Simulation summary

* Sc4Bi2SeS in I-4m2: rev-vdW-DF2 computed bandgap 0.00 eV